Simulation summary

Q: What does r²SCAN+rVV10 give for the reaction O-H* + MoCl5 → O-MoCl4* + HCl at a full inhibitor layer of trimethoxy(phenyl)silane (bound by SiPh(OMe)3 + H* → SiC8H11O2* + CH4O; 2.1 per nm²), less one molecule per cell, on amorphous SiO2 with 4.1 OH/nm² (1.45 nm² supercell) (remark: not checked against measurements; one patch of a glass that a learned potential made; the reference layer relaxed to a lower form; the slab has a lower form)?
A: The apparent barrier (transition state vs. separated reactants) is 0.04 eV, the surface reaction barrier starting from the adsorbed state is 1.22 eV, the increase in TS energy caused by the inhibitor, relative to the uninhibited surface, each at its best site is 0.45 eV, the final-state energy with products adsorbed, relative to reactants at infinite separation is -0.77 eV and the energy of the separated products relative to the separated reactants is -0.43 eV.

Task: estimate the scalar-relativistic PBE0 result for the isolated neutral Xe–Pt diatomic system (lowest-energy state found, zero impact parameter, as a function of c.m. collision energy) (remark: not checked against measurements; lacks spin-orbit coupling, which matters here).
Answer: minimum internuclear distance at a collision energy of 1 eV 2.084 Å, minimum internuclear distance at a collision energy of 3 eV 1.961 Å, minimum internuclear distance at a collision energy of 10 eV 1.764 Å, minimum internuclear distance at a collision energy of 30 eV 1.541 Å and minimum internuclear distance at a collision energy of 100 eV 1.274 Å

Q: What does r2SCAN give for an O atom (bonded to 1 In, 1 Ga and 1 Zn; to 2 In and 1 Ga without the defect; 2.01 Å from the defect) at an O vacancy holding one H (charge +1; as H on metal; the missing O was bonded to 2 In and 1 Zn; nearest metals Zn at 2.1 Å, In at 2.1 Å, In at 2.1 Å, Ga at 3.0 Å and Zn at 3.5 Å) in amorphous InGaZnO4 generated with a cooling rate of 3 K/ps (remark: such values missed their lab check; a learned potential made the glass)?
A: The ¹⁷O C_Q is 2.72 MHz and the quadrupole asymmetry parameter η is 0.87.

Q: What does RPBE + transition-state theory with r²SCAN vibrations give for a lone ruthenium atom adsorbed on the (10-11) plane of its own hcp crystal (Ru) (unreconstructed surface, lowest-energy termination) (remark: the same calculation in r2SCAN missed its lab check)?
A: The log10 D of the defect itself, not weighted by its concentration, in cm²/s at 300 °C across [010] is -11.0, the decimal logarithm of the surface diffusion product δD_s in cm³/s at 100 °C, across [010] is -32.1, the decimal logarithm of the surface diffusion product δD_s in cm³/s at 300 °C, across [010] is -24.3 and the decimal logarithm of the surface diffusion product δD_s in cm³/s at 400 °C, across [010] is -22.2.

Task: estimate the r²SCAN+rVV10 result for one N2 molecule in amorphous C96H54 (a-C:H, [H] = 36 at.%) (transition state with closest guest–host pair N···H at 1.89 Å, in one cell's bottleneck centred 1.81 Å from the nearest atom of the glass without the guest) (remark: the glass is a bond-switching model; for the intact gas, which may also react with the glass).
Answer: largest harmonic wavenumber of the guest species with the host immobilized 2430 cm^-1, 2nd highest harmonic frequency of the guest (host atoms fixed) 350 cm^-1, harmonic wavenumber ν̃ of the 3rd highest guest mode in a rigid glass matrix 300 cm^-1, 4th highest harmonic frequency of the guest (host atoms fixed) 240 cm^-1 and 5th highest harmonic frequency of the guest (host atoms fixed) 220 cm^-1

Task: estimate the ωB97M-V//ωB97X-D3(BJ) result for gaseous MnCl(CO)5 (name: pentacarbonylchloromanganese).
Answer: energy change on structural relaxation of the anion after vertical electron attachment -0.89 eV

Task: estimate the HSE06+D3(BJ)//r²SCAN+rVV10 result for Ni2 cluster adsorbed on Si(111) with 1 ML H (H to top Si atom ratio of 1:1) (lowest-energy motif found, surface reactions not excluded) (remark: the same calculation in r2SCAN+rVV10 missed its lab check; it reacts with the surface, and a lower structure may well be missing).
Answer: Eb/n relative to isolated gas-phase atoms (positive = bound) 2.82 eV

Task: estimate the a collision-limit estimate on r²SCAN-D4//PBE0-D3(BJ) result for the gas-phase reaction GaBr → Ga + Br (remark: not checked against measurements).
Answer: upper limit of log10 k∞ (k∞ in s⁻¹) at 200 °C -30.5, upper limit of log10 k∞ (k∞ in s⁻¹) at 300 °C -22.6 and upper limit of log10 k∞ (k∞ in s⁻¹) at 400 °C -17.0

Q: What does CCSD(T)//PBE0-D3(BJ) give for the gas-phase reaction GeH3(OMe) → GeH3 + OMe (remark: not checked against measurements)?
A: The bond strength as the dissociation enthalpy at T = 298 K is 367.5 kJ/mol.

Q: What does r2SCAN give for Ta at the fcc Cu Σ5 (310)[001] symmetric tilt GB (1 solute atom per 0.81 nm²) (remark: not checked against measurements)?
A: The surface binding energy of the solute relative to a substitutional site in bulk Cu, negative for binding, at the most stable site on either fracture surface is -0.34 eV.

Q: What does rev-vdW-DF2 give for a single Si adatom on bare TiN(100) (remark: the same calculation in r2SCAN+rVV10 missed its lab check on barriers)?
A: The minimum activation energy for surface diffusion by hopping is 0.869 eV.

Q: What does HSE06 ΔSCF on r²SCAN geometries give for an O atom (neighbours Ga at 1.94 Å (which has 5 O), In at 2.05 Å (4 O), In at 2.17 Å (6 O), In at 2.34 Å (6 O)) in amorphous In-Ga-Zn oxide (In:Ga:Zn = 2:2:1) (defect-free, quenched sample 7) (remark: not checked against measurements; a learned potential made the glass)?
A: The EB(O 1s) − ⟨EB(O 1s, defect-free film)⟩ is 0.49 eV.